Q: What does MACE-MPA-0 (machine-learned potential) give for Ga-site Ti (site 2 of 3) in InGa5Sb6 in No. 3 (1 of 10 replaced)?
A: The substitution energy is 1.0 eV.

Q: What does PBEsol give for the (100) surface of SrCuMnGe2 in No. 119 (thickness t = 6.3 Å)?
A: The mean distance to the nearest neighbour is 2.547 Å, the distance between the film's outermost nuclei is 4.395 Å and the shortest distance between two atoms is 2.345 Å.

Task: estimate the PBEsol result for a neutral In vacancy (site 2 of 2) in MnIn2GeO6 in R3 (40-atom cell, from the pure elements).
Answer: defect formation energy 2.5 eV

Q: What does PET-OMAD-S (machine-learned potential) give for LuHf2In5 in No. 65?
A: The transverse speed of sound in a polycrystal is 1.832 km/s and the elastic Debye temperature is 217.8 K.

Q: What does r²SCAN+SOC give for Au substituting for Al in TiCu2Al in Fm-3m (1 in 8)?
A: The density of states within about 0.4 eV of the Fermi level is 0.364 states/eV per atom.

Q: What does LDA give for the (101) surface of Pd4Te in No. 114 (thickness t = 7.9 Å)?
A: The density of states within about 0.2 eV of the Fermi level is 0.801 states/eV per atom.

Q: What does r²SCAN give for the (100) surface of K2NaScF6 in No. 87 (thickness t = 8.9 Å)?
A: The calculated band gap is 5.6 eV.

Task: estimate the r²SCAN result for a neutral Zr vacancy in ZrAuGe2 in No. 123 (supercell size: 32 atoms).
Answer: density of states within about 0.4 eV of the Fermi level 0.463 states/eV per atom

Q: What does r²SCAN+rVV10 give for the (100) surface of BaPd2InAl in No. 129 (thickness t = 9.1 Å)?
A: The density of states within about 0.2 eV of the Fermi level is 0.593 states/eV per atom.

Task: estimate the HISS result for a neutral Ti-on-Ta antisite in Ti3TaC2 in P63/mmc (48-atom cell).
Answer: density of states within about 0.4 eV of the Fermi level 0.436 states/eV per atom

Q: What does PBE0@PBE give for a two-dimensional structure of 2H-WTe2 in No. 194 (N = 4 layers)?
A: The ionization energy is 5.1 eV.

Task: estimate the PBEsol result for SrLaIn in No. 194.
Answer: lowest optical phonon at the zone centre (negative if imaginary) 53.29 cm⁻¹

Q: What does SevenNet-0 (machine-learned potential) give for the (010) surface of BaTeI in No. 71 (thickness t = 9.7 Å)?
A: The surface energy is 0.1 J/m2.

Task: estimate the PBEsol result for Ti2Pt3Zn in No. 12.
Answer: volume 15 Å³/atom

Task: estimate the AM05 result for Ba-site Zr in Ba2CuO3 in No. 71 (1 of 10 replaced).
Answer: density of states within about 0.4 eV of the Fermi level 0.195 states/eV per atom

Task: estimate the HSE06 result for SnTe2 in No. 139.
Answer: density of states within about 0.4 eV of the Fermi level 0.491 states/eV per atom

Q: What does PBEsol give for a film with its surfaces parallel to the (100) planes of FeRh2Ge (~8 Å thick, indexed on the ordered crystal's axes, outermost Fe replaced by Mn)?
A: The net moment is 1.0 μB/atom.

Q: What does r²SCAN give for Ru-site Rh in layered perovskite Sr2RuO4 (1 of 5 replaced)?
A: The spin polarisation near the Fermi level is -62.70 %.

Q: What does sX-LDA give for the (001) surface of Rb2ZrCl2I4 in No. 12 (thickness t = 6.4 Å)?
A: The ionization energy is 6.5 eV.

Task: estimate the SevenNet-l3i5 (machine-learned potential) result for Ba2SrAlO in No. 123.
Answer: elastic constant C44 17.90 GPa, Poisson's ratio (Hill average) 0.277, longitudinal speed of sound in a polycrystal 3.487 km/s, transverse speed of sound in a polycrystal 1.938 km/s and elastic Debye temperature 202.4 K

Task: estimate the HSE06 result for I substituting for Cl in PbCO2Cl in C2/m (1 in 8).
Answer: lattice constant a 6.118 Å, lattice constant b 6.058 Å, lattice constant c 9.851 Å, mean distance from the doped site to its 15 nearest neighbours 3.654 Å and change in volume per atom 4.880 %

Q: What does r²SCAN+D3(BJ)-ATM give for Sr3AgIn in No. 63?
A: The energy of formation is -0.3 eV/atom.

Q: What does r²SCAN give for the (11-20) surface of NaGaSi in No. 194 (thickness t = 8.2 Å)?
A: The mean distance to the nearest neighbour is 2.568 Å, the distance between the film's outermost nuclei is 6.794 Å and the shortest distance between two atoms is 2.271 Å.

Task: estimate the PET-OMat-S (machine-learned potential) result for the (001) surface of NbAu2 in No. 139 (thickness t = 18.1 Å).
Answer: surface energy 0.9 J/m2